DFT results

unimolecular gas-phase decomposition of Rh(NH$_{2}$)(OAc)$_{2}$ to Rh(OAc)$_{2}$ + NH$_{2}$
functional: B2GP-PLYP-D3(BJ)//ωB97X-D3(BJ)
remark: not checked against measurements
0 K bond dissociation energy: 1.99 eV

gas-phase dissociation Htriaz → triaz + H, parent molecule: 1,3-diisopropyltriazene, triaz: the neutral radical of the 1,3-diisopropyltriazenido ligand
functional: r²SCAN-D4//ωB97X-D3(BJ)
remark: not checked against measurements
0 K bond dissociation energy: 3.56 eV

gas-phase dissociation SiMe3(iBu) → SiMe3 + iBu
functional: PBE0-D3(BJ)//ωB97X-D3(BJ)
remark: not checked against measurements
0 K bond dissociation energy: 3.61 eV

the gas-phase dissociation RuCl(CO) → RuCl + CO
functional: CCSD(T)//ωB97X-D3(BJ)
remark: not checked against measurements; a ground state's spin is unsure
0 K bond dissociation energy: 1.92 eV

unimolecular gas-phase decomposition of ZrCl$_{4}$(CO) to ZrCl$_{4}$ + CO
functional: PBE0-D3(BJ)//ωB97X-D3(BJ)
remark: not checked against measurements
0 K bond dissociation energy: 0.27 eV

cleavage of the PHBr–H bond in gas-phase PH$_{2}$Br
functional: B2GP-PLYP-D3(BJ)//ωB97X-D3(BJ)
remark: not checked against measurements
0 K bond dissociation energy: 3.16 eV

gas-phase dissociation InCl2(NMe2) → InCl2 + NMe2
functional: B2GP-PLYP-D3(BJ)//ωB97X-D3(BJ)
remark: not checked against measurements
0 K bond dissociation energy: 2.41 eV

cleavage of the GeBr$_{2}$–F bond in gas-phase GeFBr$_{2}$
functional: r²SCAN-D4//ωB97X-D3(BJ)
remark: not checked against measurements
0 K bond dissociation energy: 3.43 eV

cleavage of the TiBr$_{2}$–Br bond in gas-phase TiBr$_{3}$
functional: B2GP-PLYP-D3(BJ)//ωB97X-D3(BJ)
remark: not checked against measurements
0 K bond dissociation energy: 3.81 eV

gas-phase bond fission of TiOI2 yielding TiI2 + O
functional: PBE0-D3(BJ)//ωB97X-D3(BJ)
remark: not checked against measurements
0 K bond dissociation energy: 6.23 eV

cleavage of the CHFBr–Cl bond in gas-phase CHFClBr
functional: B2GP-PLYP-D3(BJ)//ωB97X-D3(BJ)
remark: not checked against measurements
0 K bond dissociation energy: 3.34 eV

gas-phase dissociation InMe3(C2H4) → InMe2(C2H4) + CH3
functional: r²SCAN-D4//ωB97X-D3(BJ)
remark: not checked against measurements
0 K bond dissociation energy: 2.33 eV

gas-phase dissociation W(NtBu)(NMe2)2 → W(NtBu)(NMe2) + NMe2
functional: PBE0-D3(BJ)//ωB97X-D3(BJ)
remark: not checked against measurements; a ground state's spin is unsure
0 K bond dissociation energy: 3.86 eV

gas-phase dissociation EtNH2 → CH2NH2 + CH3, parent molecule: ethylamine
functional: PBE0-D3(BJ)//ωB97X-D3(BJ)
remark: not checked against measurements
0 K bond dissociation energy: 3.37 eV

unimolecular gas-phase decomposition of GeF(OH)$_{3}$ to GeF(OH)$_{2}$ + OH
functional: B2GP-PLYP-D3(BJ)//ωB97X-D3(BJ)
remark: not checked against measurements
0 K bond dissociation energy: 4.45 eV

gas-phase dissociation IrCp(CO)(NH3) → Ir(CO)(NH3) + Cp
functional: PBE0-D3(BJ)//ωB97X-D3(BJ)
remark: not checked against measurements
0 K bond dissociation energy: 2.94 eV

gas-phase dissociation Mo(vinyl)F5 → MoF5 + C2H3
functional: r²SCAN-D4//ωB97X-D3(BJ)
remark: not checked against measurements
0 K bond dissociation energy: 1.59 eV

unimolecular gas-phase decomposition of CuCl(N$_{2}$) to CuCl + N$_{2}$
functional: ωB97M-V//ωB97X-D3(BJ)
remark: not checked against measurements
0 K bond dissociation energy: 0.95 eV

gas-phase dissociation AlCpCl → AlCp + Cl
functional: PBE0-D3(BJ)//ωB97X-D3(BJ)
remark: not checked against measurements
0 K bond dissociation energy: 2.88 eV

cleavage of the WH$_{2}$–H bond in gas-phase WH$_{3}$
functional: ωB97M-V//ωB97X-D3(BJ)
remark: not checked against measurements
0 K bond dissociation energy: 2.93 eV

gas-phase dissociation n-C4F9 → 1-C4F8 + F, parent molecule: nonafluorobutyl radical
functional: B2GP-PLYP-D3(BJ)//ωB97X-D3(BJ)
remark: not checked against measurements
0 K bond dissociation energy: 2.39 eV

cleavage of the InBr–O bond in gas-phase InOBr
functional: ωB97M-V//ωB97X-D3(BJ)
remark: not checked against measurements
0 K bond dissociation energy: 2.12 eV

gas-phase dissociation AlMe(OiPr) → AlMe + OiPr
functional: B2GP-PLYP-D3(BJ)//ωB97X-D3(BJ)
remark: not checked against measurements
0 K bond dissociation energy: 3.51 eV

gas-phase dissociation GaMe(OAc) → GaMe + OAc
functional: r²SCAN-D4//ωB97X-D3(BJ)
remark: not checked against measurements
0 K bond dissociation energy: 3.02 eV

gas-phase bond fission of AsFCl2 yielding AsCl2 + F
functional: PBE0-D3(BJ)//ωB97X-D3(BJ)
remark: not checked against measurements
0 K bond dissociation energy: 4.38 eV

the gas-phase dissociation SOF4 → SOF3 + F
functional: ωB97M-V//ωB97X-D3(BJ)
remark: not checked against measurements
0 K bond dissociation energy: 3.68 eV

gas-phase dissociation Rh(thd)(CO)2 → Rh(CO)2 + thd, thd: 2,2,6,6-tetramethyl-3,5-heptanedionato
functional: r²SCAN-D4//ωB97X-D3(BJ)
remark: not checked against measurements
0 K bond dissociation energy: 4.33 eV

unimolecular gas-phase decomposition of Ru(C$_{2}$H$_{4}$)(CO)$_{2}$ to Ru(CO)$_{2}$ + C$_{2}$H$_{4}$
functional: ωB97M-V//ωB97X-D3(BJ)
remark: not checked against measurements
0 K bond dissociation energy: 1.50 eV

unimolecular gas-phase decomposition of AlH(CF$_{3}$) to AlH + CF$_{3}$
functional: B2GP-PLYP-D3(BJ)//ωB97X-D3(BJ)
remark: not checked against measurements
0 K bond dissociation energy: 1.87 eV

unimolecular gas-phase decomposition of SiH$_{2}$(OSiH$_{3}$) to SiH$_{2}$ + SiH$_{3}$O
functional: CCSD(T)//ωB97X-D3(BJ)
remark: not checked against measurements
0 K bond dissociation energy: 4.50 eV

cleavage of the CHI–Cl bond in gas-phase CHClI
functional: r²SCAN-D4//ωB97X-D3(BJ)
remark: not checked against measurements; a ground state's spin is unsure
0 K bond dissociation energy: 3.99 eV

the gas-phase dissociation CHFCl2 → CHFCl + Cl
functional: ωB97M-V//ωB97X-D3(BJ)
remark: not checked against measurements
0 K bond dissociation energy: 3.46 eV